First-principles data

Task: estimate the r2SCAN result for tetragonal barium copper phosphide BaCu6P2 (space group P4/mmm).
Answer: R(450 nm) 37 %, R(550 nm) 45 %, R(633 nm) 46 % and R(650 nm) 45 %

Q: What does r2SCAN give for rhombohedral intermetallic ScTiNi2Sn2 (space group R3m)?
A: The R(450 nm) is 48 %, the R(550 nm) is 49 %, the R(633 nm) is 51 % and the R(650 nm) is 52 %.